LDA run on NbNi2Cu (P4/mmm) finished: DOS within ~0.2 eV of EF = 1.059 states/eV per atom, average band velocity magnitude at EF = 2.720 10⁵ m/s